crystal  space group  case  method  remark  result
yttrium nickel selenide (Y2Ni2Se)  R-3m, #166  (11-20) facet, 7.8 Å thick film  HSE  doubtful  work function 3.27 eV
Hf2ZnC  P21/m  neutral Hf interstitial, 32-atom cell, from the pure elements  r²SCAN  -  formation energy 2.47 eV
As6 Cd3 Sb2 Sn4 Zn1  P1, #1  -  HSE  -  calculated band gap 0.21 eV
Co2Ni3Al2 intermetallic  C2/m, #12  (100) facet, 3.7 Å thick film  r²SCAN  -  net magnetic moment 0.61 μB/atom
Pd3In intermetallic  Pm-3m, #221  Pb(Pd), 1 in every 24 substituted  DFT-LDA  -  density of states within about 0.4 eV of the Fermi level 0.531 states/eV per atom
nickel gallium selenide (Ni5GaSe8)  I-4m2, #119  N(Se) (next to 1 Ga and 3 Ni), 1 in every 16 substituted  r²SCAN+rVV10  doubtful: it includes the strain energy of another functional's geometry  substitution energy 1.96 eV
TiHfCN  P4/mmm  (110) surface, 4.4 Å film  optB88-vdW  doubtful: it includes the strain energy of another functional's geometry  surface energy 1.91 J/m2
gadolinium disulfide (GdS2)  P2_1/c, #14  (001) facet, 7.8 Å thick film  GGA-PBEsol  -  ionization energy 5.91 eV
Hf2Au3 intermetallic  P4/nmm, #129  (100) facet, 3.5 Å thick film  r²SCAN  -  density of states within about 0.2 eV of the Fermi level 0.800 states/eV per atom
S4 Si1 Sn3 Te4  P1, #1  -  LAK  doubtful: it includes the strain energy of another functional's geometry  formation energy -0.31 eV/atom
Pt12AgZn3 intermetallic  P4/mmm, #123  Zn(Pt)× (site 2 of 5), 32-atom supercell, referenced to the pure elements  GGA-PBEsol  -  formation energy -0.59 eV
Hf5Fe4Al  P4/mmm  -  GGA-PBEsol  -  volume 15.6 Å³/atom
K2 Mg3 P4 Si1  C2, #5  Ag(Mg) (site 1 of 3), 1 in every 9 substituted  DFT-LDA  -  calculated widest gap near the Fermi level 0.970 eV; calculated gap between filled and empty levels 0.000 eV
strontium nickel germanide (SrNiGe2)  Cmcm, #63  -  r²SCAN  -  volume 19.7 Å³/atom
palladium platinum antimonide (PdPt2Sb2)  R-3m, #166  -  r²SCAN  -  lattice constant a 4.028 Å; lattice constant c 21.28 Å; density 12.33 g/cm³; mean distance to the nearest neighbour 2.654 Å; shortest distance between two atoms 2.620 Å
Al1 As2 In3 Sb2  Pmm2, #25  In(Sb)× (next to 4 In), supercell size: 32 atoms  GGA-PBEsol  doubtful  net spin moment of the cell 0.435 μB; largest spin moment on one atom 0.043 μB
thallium chromium lead oxide (Tl2Cr2PbO8)  R-3m, #166  V(O)× (site 1 of 2), 26-atom supercell, referenced to the pure elements  r²SCAN  doubtful  formation energy 3.83 eV
MgLaSc2Pd4  R-3m  (11-20) surface, 4.6 Å film  r²SCAN  -  mean distance to the nearest neighbour 2.619 Å; distance between the film's outermost nuclei 3.289 Å; shortest distance between two atoms 2.525 Å
silver gold germanide (AgAu5Ge2)  Amm2, #38  -  GGA-PBEsol  -  formation energy 0.04 eV/atom
Ba8Sr2Ca intermetallic  P-1, #2  -  vdW-DF3-opt1  -  density of states within about 0.4 eV of the Fermi level 1.508 states/eV per atom
hafnium titanium silicide (HfTiSi)  -  slab model of the (101) surface, around 10 Å in thickness, indices relative to the ordered structure's axes, outermost Ti exchanged for Ta  DFT-LDA  -  calculated band gap 0.00 eV
Co2Ni  -  (001) film, about 10 Å thick ({100} on the underlying cubic axes), with Fe for the outermost Co  r²SCAN  -  work function 4.59 eV
Ga8As3Sb5  Pm  neutral Ga vacancy (site 3 of 8), 32-atom cell  GGA-PBEsol  -  density of states within about 0.4 eV of the Fermi level 0.285 states/eV per atom
AgGa3As2Se2  P-4m2  Ca substituting for Ag, 1 in 4  PET-OMAD-S (machine-learned potential)  -  substitution energy -2.75 eV